compound & symmetry & system & theory & remark & result & lab value \\
\hline
triclinic C$_{16}$H$_{11}$ClO & P1 & - & r²SCAN+rVV10 & doubtful & electron effective mass 5.77 m_e & - \\
Ta5W2 & C2/m & - & DFT-r2SCAN & - & density of states within about 0.2 eV of the Fermi energy 0.877 states/eV per atom & - \\
hexagonal LuAl$_{2}$ & P6/mmm & - & DFT-HSE06 & - & calculated band-gap energy 0.00 eV & LuAl2 (C15 (Cu2Mg type), Fd-3m): band gap = 0 eV (a metal, no gap) \\
tetragonal Ni$_{3}$P$_{2}$ & P-4m2 & in the unit cell of Rh$_{3}$P$_{2}$ & HSEsol+SOC & - & density of states within about 0.2 eV of the Fermi energy 0.456 states/eV per atom & - \\
tetragonal V$_{3}$Co$_{2}$ & P4/mmm & - & DFT-r2SCAN & doubtful: it includes the strain energy of another functional's geometry & enthalpy of formation -0.13 eV atom⁻¹ & - \\
La5YAs6 & C2/m & - & DFT-HSE06 & - & density of states within about 0.4 eV of the Fermi energy 0.059 states/eV per atom & - \\
Pb2CdSnSe2S2 & Pm & +1.6% biaxial strain in the (100) plane & MACE-MPA-0 (machine-learned potential) & - & atomic volume 26.9 Å^3/atom & - \\
rhombohedral Li$_{2}$SiSeO$_{6}$ & R3 & - & DFT-PBEsol & - & orientationally averaged effective hole mass (harmonic average) 2.974 m_e; polycrystalline shear modulus in the Voigt-Reuss-Hill approximation 54.95 GPa; Hill Young's modulus E$_{H}$ 139.9 GPa; second-order elastic constant C$_{11}$ 336.7 GPa; second-order elastic constant C$_{12}$ 110.7 GPa & - \\
rhombohedral SrIn & R-3m & starting from the R-3m structure & DFT-PBEsol & - & K$_{0}$ 24 GPa & - \\
Sn3Ge2 & Cm & +2.4% shear strain between [100] and [010] & DFT-r2SCAN & - & density of states within about 0.2 eV of the Fermi energy 0.397 states/eV per atom; total energy per atom referenced to zero strain 1.638 meV atom⁻¹; shear component of the stress tensor 0.794 GPa & - \\
Ca4ZnS5 & R-3m & on the lattice of Ca4ZnSe5 & DFT-HSE06 & - & calculated E$_{g}$ (direct) 3.136 eV & - \\
V2CrMn3 & R-3m & - & DFT-HSE06 & - & density of states within about 0.2 eV of the Fermi energy 0.633 states/eV per atom; second-order elastic constant C$_{11}$ 394.0 GPa; second-order elastic constant C$_{12}$ 238.5 GPa; second-order elastic constant C$_{13}$ 197.3 GPa; second-order elastic constant C$_{33}$ 466.6 GPa; second-order elastic constant C$_{44}$ 18.71 GPa & - \\
rhombohedral CdHfO$_{3}$ (cadmium hafnate) & R-3 & - & DFT-r2SCAN & doubtful & orientationally averaged effective hole mass (harmonic average) 1.935 m_e & - \\
tetragonal YPdSb$_{2}$ & P4/nmm & - & SevenNet-l3i5 (machine-learned potential) & - & K$_{0}$ 72 GPa & - \\
triclinic Hf$_{2}$ZrSnS$_{8}$ & P1 & - & evGW@r²SCAN & - & calculated E$_{g}$ (direct) 2.026 eV & - \\
tetragonal Au$_{5}$Zn$_{4}$Ge & P4/mmm & P = 16 GPa & DFT-HSE06 & - & calculated band-gap energy 0.00 eV & - \\